DFT results

B7NAs6 in I-4m2 was studied in HSE, where its calculated band-gap energy equals 0.94 eV. TiCuIn in P63mc (at the lattice parameters of HfCuIn) was studied in HSEsol, where its calculated band-gap energy equals 0.00 eV. Ge3C in P3m1 (-2.4% biaxial strain in the (10-10) plane, other dimensions held) was studied in HSE, where its calculated band-gap energy equals 0.00 eV. Within HSE, Ir2MnGa in P4/mmm (at the lattice parameters of Ir2ZnGa) is found to have a calculated band-gap energy of 0.00 eV.